r²SCAN predicts that ZnCdO2 in P-4m2 has a V/N of 13.9 Å³/atom.
PBE0@PBE predicts that the (100) surface of K2PtH4 in I4/mmm (11.4 Å film) has a valence band maximum below the vacuum level of 6.32 eV.
PBEsol gives a neutral vacancy on the Au sublattice (V_Au) in trigonal LiAu2 in P-3m1, #164 (in-plane biaxial strain of +1.2%, (0001) orientation (pseudocubic {111}), 27-atom simulation cell, Li-rich growth conditions) a ΔEf of 0.54 eV.
LDA gives a (001) thin film of Hf2Au (~12 Å thick, outermost Hf replaced by Zr) a density of electronic states g(E) within roughly 0.2 eV on either side of the Fermi level of 1.161 states/eV per atom.
PET-OMAD-S (machine-learned potential) predicts that CuPt-ordered InAlP2 in R3m, #160 has a V/N of 22.8 Å³/atom.
PBE+D3(BJ) gives a nanosheet of monoclinic In3GaTeSe3 in Cm, #8 (number of layers: 1) (remark: doubtful) a valence band maximum below the vacuum level of 5.93 eV.
r²SCAN gives neutral Fe on the Cu site (Fe_Cu) (next to 2 Co, 6 Cu and 4 Fe) in tetragonal Fe2Co3Cu3 in P4mm, #99 (calculated in a cell of 32 atoms) a density of electronic states g(E) within roughly 0.4 eV on either side of the Fermi level of 0.661 states/eV per atom, a near-EF spin polarization of -60.06 %, a total magnetic moment per cell of 46.6 Bohr magnetons and a largest single-site spin moment (m_max) of 2.948 Bohr magnetons.
r²SCAN gives wolframite-type ScTaO4 an a-axis length of 4.816 Å, a unit-cell parameter b of 5.703 Å, a cell length c of 5.125 Å, a mass density of 6.842 g/cm3, a mean nearest-neighbour distance of 1.957 Å and a β (conventional cell) of 91.43 degrees.